{"formula": "CaCu2Al2", "sg": "P4/nmm", "xc": "r²SCAN", "ε″ (interband, 3 eV)": 4.9, "ε″ (interband, 5 eV)": 5.5}
{"formula": "Y4SiAs2Se", "sg": "I-4m2", "xc": "r²SCAN", "ε″ (interband, 3 eV)": 9.3, "ε″ (interband, 5 eV)": 8.8}
{"formula": "tetragonal intermetallic FeCuAl2", "sg": "P4/mmm", "xc": "r²SCAN", "ε″ (interband, 0.5 eV)": 33, "ε″ (interband, 0.75 eV)": 23, "ε″ (interband, 1 eV)": 21, "ε″ (interband, 1.25 eV)": 21, "ε″ (interband, 1.5 eV)": 21, "ε″ (interband, 2 eV)": 16}
{"formula": "orthorhombic intermetallic Ca3Au2Ga9", "sg": "Immm", "xc": "r²SCAN", "ε″ (interband, 3 eV)": 16, "ε″ (interband, 5 eV)": 5.4}
{"formula": "cubic intermetallic Ti2NiIr", "sg": "Fm-3m", "xc": "r²SCAN", "ε″ (interband, 0.5 eV)": 86, "ε″ (interband, 0.75 eV)": 76, "ε″ (interband, 1 eV)": 42, "ε″ (interband, 1.25 eV)": 16, "ε″ (interband, 1.5 eV)": 12, "ε″ (interband, 2 eV)": 11}
{"formula": "orthorhombic intermetallic HfZrAg6", "sg": "Pmm2", "xc": "r²SCAN", "ε″ (interband, 3 eV)": 9.7, "ε″ (interband, 5 eV)": 8.8}
{"formula": "Tb3Au3Ga8", "sg": "Immm", "xc": "r²SCAN", "ε″ (interband, 0.5 eV)": 49, "ε″ (interband, 0.75 eV)": 46, "ε″ (interband, 1 eV)": 42, "ε″ (interband, 1.25 eV)": 41, "ε″ (interband, 1.5 eV)": 36, "ε″ (interband, 2 eV)": 34}
{"formula": "tetragonal intermetallic RuPtGa2", "sg": "P4/mmm", "xc": "r²SCAN", "ε″ (interband, 3 eV)": 13, "ε″ (interband, 5 eV)": 8.3}